Calculated properties

Calculations on the lithium cadmium nitride Li4CdN2 (C2/m) (-2.4% equibiaxial strain in (0001)) with r²SCAN yield a longest Li–neighbour distance in the first coordination sphere of 2.447 angstrom and a relative change in the (0001) interplanar spacing of 0.621 %.
With HSE06, we obtain for ordered Rb0.5Li1.5S (C2/m) (+2.25% equibiaxial strain in (100)) a longest Li–neighbour distance in the first coordination sphere of 2.837 angstrom and a relative change in the (100) interplanar spacing of -1.574 %.